DFT results

Formula & Case & Functional & Nearest Al neighbor distance of the Ga solute [Å] & Bader charge of the gallium solute [e] & Site volume of the Ga solute from Voronoi tessellation [Å^3] \\
\hline
Ga at the Σ3 (112)[1-10] symmetric tilt grain boundary in fcc Al & most stable site, one solute atom per 0.78 nm² & DFT (r2SCAN) & 2.70 & -0.93 & 17.4 \\